DFT results

an O vacancy near the interface of amorphous SiO2 on amorphous InGaZnO4, 0.8 Å into the amorphous InGaZnO4 from interface 1, at a site bonded to 1 Ga + 1 In + 1 Si by HSE06 hybrid DFT (remark: one site in one model; one charge is only metastable; a lower structure may be missing; this method missed its lab check; includes rebonding) → vertical CTL (+1 → +2) referenced to the VBM of a-InGaZnO4 1.38 eV, reorganisation energy released in charge state +2 after vertical charge transition from +1 2.40 eV, 1D configuration coordinate offset ΔQ, charge states +2/+1 15.4 amu^½ Å
an O vacancy near the interface of amorphous HfO2 on amorphous InGaZnO4, 4.0 Å into the amorphous InGaZnO4 from interface 1, at a site bonded to 3 Ga by HSE06 hybrid DFT (remark: one site in one model; one charge is only metastable; the glass itself may hold the carrier; includes a wider rearrangement of the stack; not converged with the cell's size; a lower structure may be missing; this method missed its lab check; includes rebonding) → vertical CTL (+1 → +2) referenced to the VBM of a-InGaZnO4 1.25 eV, reorganisation energy released in charge state +2 after vertical charge transition from +1 2.30 eV, 1D configuration coordinate offset ΔQ, charge states +2/+1 25.3 amu^½ Å
O vacancy near the amorphous Al2O3/amorphous InGaZnO4 interface, 3.1 Å into the amorphous Al2O3 from interface 2, at a site bonded to 3 Al by HSE06 hybrid DFT (remark: one site in one model; one charge is only metastable; not converged with the cell's size; a lower structure may be missing; this method missed its lab check; includes rebonding) → vertical CTL (+1 → +2) referenced to the VBM of a-InGaZnO4 1.17 eV, reorganisation energy released in charge state +2 after vertical charge transition from +1 3.03 eV, 1D configuration coordinate offset ΔQ, charge states +2/+1 20.0 amu^½ Å